Calculated properties

At the rev-vdW-DF2 level, CoNi$_{3}$Si$_{8}$ (I4/mmm, tetragonal) (remark: doubtful) shows a density of states within about 0.4 eV of the Fermi level of 0.168 states/eV per atom.
At the PBEsol level, half-Heusler AuLiSb shows a density of states within about 0.4 eV of the Fermi level of 0.389 states/eV per atom.